DFT results

near-interface C_Al in an a-Al2O3/a-InGa3Zn2O8 stack (d = 0.6 Å from interface 1 into a-InGa3Zn2O8, local coordination 5 × O) was studied in r2SCAN (remark: one site in one model; shallow levels aren't counted), where its stable charge across the gap of amorphous InGa3Zn2O8 equals 1 e.